Computed values

OH-terminated α-cristobalite SiO₂(101), 4.9 single SiOH/nm², reaction O-Hf(C5H5)(NMe2)2* + NH3 → O-Hf(NH2)(NMe2)2* + CpH (co-reactant's ligand exchange; following O-H* + HfCp(NMe2)3 → O-Hf(C5H5)(NMe2)2* + HNMe2; the grafted Hf is bonded to one O of the surface), 1.63 nm² supercell; HSE06-D3(BJ)//r2SCAN+rVV10 (remark: not checked against measurements); E_ads of the unreacted molecule (negative = bound): -0.73 eV; energy of reaction between isolated reactants and isolated products: 0.98 eV; E(separated products, best site found) − E(separated reactants): 0.77 eV; pre-desorption reaction energy, from separated reactants to adsorbed products: 0.42 eV; desorption energy of the volatile product: 0.56 eV
amorphous multicomponent oxide with In, Ga and Zn cations in a mole ratio of 2:1:1, O atom (bonded to 2 In and 2 Zn; 2.88 Å from the defect) at an O vacancy holding one H (charge -1; as H on metal; the missing O was bonded to 2 In and 1 Ga; nearest metals In at 1.9 Å, Ga at 2.1 Å, In at 2.3 Å, Zn at 2.7 Å and Zn at 3.2 Å); HSE06 on r2SCAN geometries (remark: such values missed their lab check; a learned potential made the glass; it may ionize in a larger cell; metals trap two of the electrons, and in HSE06 such forms are almost never as stable as charge +1); oxygen-17 quadrupolar coupling C_Q: 2.04 MHz